DFT results

| compound | space group | case | functional | remark | engineering shear strain at peak shear stress [%] |
|---|---|---|---|---|---|
| W | Im-3m | in shear on (123) along [11-1], other stresses relaxed | DFT-r2SCAN | not checked against measurements | 22.5 |
| Pt | Fm3̄m | pure shear stress on the (110) plane in the [001] direction | DFT-PBEsol | not checked against measurements; sensitive to the electronic smearing; in r2SCAN an instability sets in before the peak | 17.5 |